We ran vdW-DF on ordered Hf₀.₈Zr₀.₂Se₂ (P3̄m1, #164) and found that its calculated widest gap near the Fermi level is 0.635 eV and its calculated gap between filled and empty levels is 0.635 eV.